compound	symmetry	case	theory	remark	average electron effective mass [m₀]
ordered Cd0.6Mg0.2Zn0.2Se0.2Te0.8	C222, No. 21	-	rSCAN	-	0.12
lanthanum yttriate	C2/m, No. 12	-	mBJ	-	3.25
ordered W0.5Mo0.5O3	-	two-dimensional crystal	revTPSS	-	0.53
rock-salt strontium sulphide	-	+2% uniaxial deformation along [001]	WC	doubtful	0.39
GaLiSiO4	C2/m, No. 12	pressure: 12 GPa	DFT-LDA	-	0.44
ordered KTa0.5Nb0.5O3	P4mm, No. 99	biaxial ε∥ = -2%, (001) plane	vdW-DF-C09	doubtful	0.38
ordered ZnS0.5Se0.5	P3m1, No. 156	-	DFT (PBEsol)	-	0.13
SnTi2Ba3O9	Cmmm, No. 65	ε_biax = -3% in the (001) plane, all other strains zero	r2SCAN meta-GGA	-	1.85
Si3GeO8	Pmmm	+0.5% uniaxial strain along [100]	r2SCAN meta-GGA	-	0.44
ScAlO3	R3c	-	DFT (PBE)	doubtful	2.72
InGaAl2O6	Cm	+0.5% uniaxial strain along [001]	DFT-LDA	-	0.30
GaAgCs2Cl6	P-3m1, No. 164	+1.6% uniaxial deformation along [0001]	DFT (PBE)	-	0.73